DFT results

formula  space group  method  remark  energy of mixing from Mg3HgSSe3 and Zn3HgSSe3 in the Pm structure [meV/atom]
ordered Mg<sub>0.5</sub>Zn<sub>0.25</sub>Hg<sub>0.25</sub>S<sub>0.25</sub>Se<sub>0.75</sub>  No. 6  HSE06 hybrid DFT  doubtful: it includes the strain energy of another functional's geometry  -8.779